Simulation summary

Crystal & System & Functional & Remark & Result \\
\hline
isolated W adatom on Al(111) whose top layer contains Ta at a fraction of 1/4 & - & r2SCAN+rVV10 & the added element's arrangement is assumed & nearest Al neighbor distance in the transition-state geometry of the most favorable hop 2.35 Å; adatom z coordinate at the saddle point of the easiest hop, with the clean surface's topmost atom at z = 0 1.19 Å; absolute Hirshfeld spin moment of the adatom at the saddle point of the easiest hop 1.14 Bohr magnetons \\
isolated Co adatom on a pseudomorphic Ru monolayer on Rh(111) & - & DFT (PBEsol) & not checked against measurements; the added element's arrangement is assumed & minimum activation energy for surface diffusion by hopping 0.295 eV \\
hydroxylated monoclinic HfO2(-111) with 2.3 terminal and 2.3 bridging OH/nm² & reaction O-H* + O-Hf(OtBu)3* → (O)2Hf(OtBu)2* + tBuOH (later ligand exchange; following O-H* + Hf(OtBu)4 → O-Hf(OtBu)3* + tBuOH; the grafted Hf is bonded to two O of the surface), surface supercell of 1.31 nm² & rev-vdW-DF2//r2SCAN+rVV10 & not checked against measurements; may be largely strain; other bonds change too & reaction energy to the separated products 1.92 eV; desorption energy E_des (gaseous product) 0.70 eV \\
tetragonal rutile tin(IV) oxide & aluminum dopant on a tin site paired with a gallium dopant on a tin site, lowest-energy structure taken separately for each charge & hybrid DFT (HSE06) & the pair may not be bound; not checked against measurements & (1-/2-) charge transition level above the VBM 1.51 eV; ∂(ε(-1/-2) − E_VBM)/∂P 1 meV/GPa; linear pressure coefficient of E_CBM − ε(-1/-2) 54 meV/GPa \\
gaseous P(vinyl)3 & name: trivinylphosphine & G0W0@ωB97X-D3(BJ)//ωB97X-D3(BJ) & not checked against measurements & ionization energy of occupied level 15, counted from the highest, degenerate levels grouped 20.9 eV; ionization energy of occupied level 16, counted from the highest, degenerate levels grouped 24.2 eV; ionization energy of occupied level 17, counted from the highest, degenerate levels grouped 25.0 eV \\
non-polar orthorhombic (Pbcn) HfO2 with S on 3.12% of the anion sites & Hf32O62S2 supercell, zero stress & r2SCAN+rVV10 & - & ECN of Hf 5.7; average bond length of Hf 2.086 Å; ECN of O 2.9; average bond length of O 2.084 Å; ECN of S 3.7; average bond length of S 2.514 Å \\
Si–O bond-breaking reaction between H2O and the organosilicate low-k model compound Si(CH3)2F-OSiH3 in the aqueous phase & alt. to lowest path found, associative mechanism, pure H₂O, 3 additional explicit H₂O & ωB97M-V/C-PCM//B3LYP-D4 & this method missed its lab check & activation free energy at 25 °C (largest rise from the reactants or any earlier minimum) 116.6 kJ mol⁻¹ \\
oxidation of the Si–Ge bond in the SiGe cluster model Si(GeH3)3-GeH3 by ClO⁻ in water & single-step oxidation in 1 M etchant, 3 extra water molecules treated explicitly & r2SCAN-D4/SMD//B3LYP-D4 & this method missed its lab check & Gibbs free energy of the reactant complex relative to the separated reactants at 25 °C 26.5 kJ mol⁻¹; Gibbs energy of the transition state relative to the separated reactants (Si-O forms, Ge-O forms, Si-Ge breaks and O-Cl breaks, 25 °C) 42.5 kJ/mol; Gibbs free energy of the product complex relative to the separated reactants at 25 °C -341.5 kJ mol⁻¹ \\